[rev-vdW-DF2] 1T-platinum disulfide: K0 = 52 GPa
[PBE] FeCoPtNi in Pmmm, -1% uniaxial strain along [010] (remark: doubtful): ⟨vF⟩ = 3.513 10⁵ m/s